Simulation summary

With r²SCAN+rVV10, we obtain for monoclinic (P21/c) ZrO2 with Ba on 3.12% of the cation sites and W on 3.12% of the cation sites (stress-free, one quasi-random Zr30BaWO64 cell) a mean qB(Ba) of 1.53 e, a mean qB(Zr) of 2.68 e, a mean qB(W) of 3.13 e and a mean qB(O) of -1.33 e.
With r²SCAN+rVV10, we obtain for Ba:Hf0.5Zr0.5O2 in the antipolar Pbca phase, 3.12 cation% Ba, with compensating V_O on 1.56% of O sites (clamped to the polar phase's (001) plane at -3% biaxial strain, in its own lowest orientation, one quasi-random Zr16Hf15BaO63 cell) a mean qB(Ba) of 1.53 e, a mean qB(Hf) of 2.72 e, a mean qB(Zr) of 2.68 e and a mean qB(O) of -1.35 e.
With r²SCAN+rVV10, we obtain for polar orthorhombic (Pca21) Hf0.5Zr0.5O2 with Ba on 3.12% of the cation sites and W on 3.12% of the cation sites (stress-free, one quasi-random Hf15Zr15BaWO64 cell) a mean qB(Ba) of 1.54 e, a mean qB(Hf) of 2.73 e, a mean qB(Zr) of 2.69 e, a mean qB(W) of 3.13 e and a mean qB(O) of -1.34 e.